Formula & Space group & Case & Method & Remark & Result & experiment \\
\hline
Ga3AlP3N & Pmm2, orthorhombic & - & HSE06 & - & calculated band-gap energy 0.61 eV & - \\
Ni6AgSb & P-6m2, hexagonal & - & r²SCAN & - & mass per unit volume 9.749 g/cm^3; mean NN distance 2.517 Å; length of lattice vector a 5.230 Å; c-axis length 4.183 Å; mean distance between the silver site and the 12 closest atoms 2.619 Å & - \\
NaRhTe2 & P-3m1, trigonal & - & PBEsol+DMFT & - & maximum long-time d-shell magnetic moment in the paramagnetic phase 0.010 μB; largest instantaneous d-shell moment m_inst 1.131 μB & - \\
KCd2BO3BrCl & R3, rhombohedral & - & Hartree-Fock & - & compression modulus 24 GPa & - \\
In3Ga3PAs5 & Pmm2, orthorhombic & - & PET-OMAD-S (machine-learned potential) & - & arithmetic mean of the Voigt and Reuss shear moduli 29.60 GPa; Hill Young's modulus EH 76.25 GPa; Poisson's ratio (Voigt–Reuss–Hill average) 0.288; Vickers hardness (empirical model) 4.470 GPa; longitudinal wave velocity of the polycrystalline aggregate 4.320 km/s; polycrystalline transverse sound velocity 2.358 km/s & - \\
L12 Pt3Cd & - & keeping the Pt3Ag lattice & HSE06 & doubtful: differences from other cells or methods may come from unequal k-meshes, smearings or other settings & wavenumber of the lowest-lying optical phonon at the Brillouin zone centre (negative if imaginary) 122.4 cm⁻¹ & - \\
BaZnO2 & Cmcm & +2% biaxial strain in the (010) plane & AM05 & - & strain energy Es 5.601 meV atom⁻¹; mean in-plane stress σ∥ (positive = tensile) 3.168 GPa & - \\
Hf2TaSe4Te2 & P3m1 & +1% uniaxial strain along [1-100] & v2-sregTM & - & average DOS within approximately ±0.2 eV of the Fermi level 0.376 states/eV per atom & - \\
In2Al2N3As & Pmm2, orthorhombic & - & PET-OMat-S (machine-learned potential) & - & average volume per atom 15.7 Å^3/atom & - \\
Mg2SnGeAs4 & I-4, tetragonal & - & M06-2X & - & calculated minimum direct band gap 3.620 eV & - \\
Fe2CoNi & F222 & - & GGA-PBEsol & - & mass per unit volume 8.788 g/cm^3; mean NN distance 2.453 Å; average distance d_avg from Fe to the 12 nearest atoms 2.484 Å & - \\
B2 RhAl & Pm-3m & -2% uniaxial strain along [110] & vdW-DF-cx & - & average DOS within approximately ±0.2 eV of the Fermi level 0.327 states/eV per atom; Fermi-surface average of vF 5.163 10⁵ m/s; strain energy Es 4.178 meV atom⁻¹; stress along the uniaxial loading direction (positive for tension) -5.120 GPa & - \\
LaPtSb & P6_3mc, hexagonal & - & MACE-MPA-0 (machine-learned potential) & - & arithmetic mean of the Voigt and Reuss shear moduli 33.10 GPa; Hill Young's modulus EH 87.77 GPa; second-order elastic constant C11 158.9 GPa; second-order elastic constant C12 99.25 GPa; second-order elastic constant C13 54.47 GPa; second-order elastic constant C33 86.66 GPa & - \\
WNi2Al & P4/mmm, tetragonal & - & HSE06 & - & calculated band-gap energy 0.00 eV & - \\
Nb9Fe2Ru & C2/m, monoclinic & +1% (001) biaxial strain & LDA (VWN) & - & calculated band-gap energy 0.00 eV & - \\
In4GaPSb4 & R3m, rhombohedral & - & HSE06 & - & formation energy per atom -0.21 eV per atom & - \\
GaAlS2Se & Cm, monoclinic & uniaxial strain ε = +2.4% along [010] & mTASK & - & calculated minimum direct band gap 3.469 eV & - \\
SnGe & F-43m, cubic & - & r²SCAN & - & average DOS within approximately ±0.4 eV of the Fermi level 0.044 states/eV per atom; highest Γ-point phonon frequency of the simulation cell 236.0 cm⁻¹ & - \\
Cd2MnS3 & P6_3mc, hexagonal & +3% (11-20) biaxial strain & HLE17 & not the ground state & maximum local spin moment 4.563 μB & - \\
LiAgTe & F-43m & - & HSE06 & - & calculated band-gap energy 1.64 eV & - \\
MoCu & Pmma, orthorhombic & - & MACE-MPA-0 (machine-learned potential) & without LO-TO splitting & highest-frequency Γ mode without LO–TO splitting 207 cm⁻¹ & - \\
HfSi2GeO8 & Cmm2, orthorhombic & - & HSE06 & - & calculated band-gap energy 4.70 eV & - \\
Hf2Ti2O & P4/mmm, tetragonal & keeping the Hf2Zr2O lattice & r²SCAN & - & mean NN distance 2.439 Å; mean distance between the titanium site and the 2 closest atoms 2.279 Å & - \\
Sr2ScAgF8 & I4/mmm, tetragonal & - & r²SCAN & - & ε(0) 9.3 & - \\
AgCu2AsSe4 & I-42m, tetragonal & - & HSE06 & doubtful: it includes the strain energy of another functional's geometry & formation energy per atom -0.22 eV per atom & - \\
carbon & Fd-3m, cubic & -1.5% (110) biaxial strain & GGA-PBEsol & - & wavenumber of the lowest-lying optical phonon at the Brillouin zone centre (negative if imaginary) 1318 cm⁻¹; mean clamped-ion dielectric constant 5.838; n∞ (orientational average) 2.416 & unstrained C (diamond, Fd-3m): electronic permittivity = 5.7 (from n squared), refractive index = 2.42 (visible light) \\
In4P3Sb & Amm2 & - & GGA-PBEsol & - & average volume per atom 27.6 Å^3/atom & - \\
W2MoC2Si & Amm2, orthorhombic & - & GGA-PBEsol & - & formation energy per atom -0.08 eV per atom & - \\
calcium titanium oxide & R-3, rhombohedral & - & RPA@r2SCAN & - & formation energy per atom -3.32 eV per atom & CaTiO3 (Pnma): formation enthalpy = -1660.6 kJ/mol (298 K) \\
Cd2Zn3S4Se & I-4m2 & on the lattice of Mg2Zn3S4Se & r2SCAN+D4 & - & wavenumber of the lowest-lying optical phonon at the Brillouin zone centre (negative if imaginary) 24.40 cm⁻¹; mean clamped-ion dielectric constant 5.720; n∞ (orientational average) 2.392 & - \\
La3YAl4S12 & Pm & - & MACE-MPA-0 (machine-learned potential) & - & average volume per atom 20.4 Å^3/atom & - \\
1T-hafnium disulphide & P-3m1, trigonal & - & PET-MAD-S 1.6+D3(BJ) (machine-learned potential) & - & directionally averaged lattice thermal conductivity κL at 300 K 11.86 W/m-K; lattice contribution to the thermal conductivity normal to the c axis at 300 K 16.62 W/m-K; c-axis phonon thermal conductivity κph at T = 300 K 2.357 W/m-K; isotropic average of the lattice thermal conductivity tensor at 300 K in the absence of isotopic disorder 11.97 W/m-K & - \\